Simulation summary

low-density a-InGaZnO₄ (ρ = 4.75 g/cm³), Zn atom (neighbours O at 1.90, 1.94, 2.03 and 2.04 Å; nearest metal In at 2.87 Å; 4.36 Å from the defect) at an O vacancy holding two H (charge +1; as two H on metals; the missing O was bonded to 2 In and 1 Ga; nearest metals Ga at 1.7 Å, In at 2.0 Å, In at 2.4 Å, Ga at 3.3 Å and Zn at 3.9 Å)
functional: LAK on r2SCAN geometries
remark: a learned potential made the glass; the structure isn't a minimum in HSE06; this form is never the stable one in HSE06
local s spin magnetization inside the PAW sphere: 0.003 electrons
on-site p spin magnetisation within the PAW radius: 0.004 electrons
d component of the site-projected spin magnetisation (PAW sphere): 0.002 electrons